- α-Al$_{2}$O$_{3}$ (R-3c, No. 167), niobium-for-aluminum substitution (NbAl), total magnetic moment 2 μB for q = 0 and 3 μB for q = -1: DD-r2SCAN + one-dimensional multiphonon theory with HSE06 coupling (remark: such values missed their lab check badly, and real capture can be far faster) direct multiphonon electron capture cross-section at 300 K, charge state 0 3.3e-20 cm²
- 4H-SiC, boron-for-silicon substitution adjacent to a magnesium-for-silicon substitution (BSi–MgSi), Si(k) and Si(k) sites, total magnetization 1 μ_B (q = -2) and 0 μ_B (q = -3), metastable structure at q = -3: HISS + one-dimensional multiphonon theory with HSE06 coupling (remark: the pair isn't bound at some charges; such values missed their lab check badly, and real capture can be far faster) direct multiphonon electron capture cross-section at 300 K, charge state -2 5.2e-21 cm²
- m-HfO$_{2}$, carbon-for-oxygen substitution adjacent to a silicon-for-hafnium substitution (CO–SiHf), O site, CN = 4 (Hf), d$_{avg}$ = 2.20 Å, M = 0 μB (q = +2), 1 μB (q = +1), metastable at q = +2: HISS + one-dimensional multiphonon theory with HSE06 coupling (remark: it has rearranged away from the named sites; one charge is never the lowest (negative U); the host also self-traps holes; such values missed their lab check badly, and real capture can be far faster) direct nonradiative multiphonon hole capture cross section at T = 300 K, initial charge state +1 6.7e-23 cm²
- monoclinic ZrO$_{2}$ (P2$_{1}$/c, No. 14), arsenic-for-zirconium substitution (AsZr), total magnetic moment 0 μB for q = +1 and 1 μB for q = 0: HSE06 + one-dimensional multiphonon theory (remark: one charge is never the lowest (negative U); one vibration describes it poorly; from an extrapolated curve; other routes probably dominate; near or past the s-wave limit, so it only shows fast capture; such values missed their lab check badly, and real capture can be far faster) direct multiphonon electron capture cross-section at 300 K, charge state +1 7e-15 cm², direct multiphonon electron capture cross-section at 150 K, charge state +1 1.2e-14 cm², direct multiphonon electron capture cross-section at 450 K, charge state +1 5.5e-15 cm², electron capture coefficient C$_{n}$ at 300 K by direct multiphonon capture, initial charge state +1 4.7e-08 cm³/s, thermal activation energy of σ$_{n}$ near 300 K, electron capture at q = +1 -0.02 eV